| Crystal | Symmetry | Functional | Volume per atom [Å^3/atom] |
|---|---|---|---|
| BaCdTe2 | Cmc21 | vdW-DF-cx | 35.7 |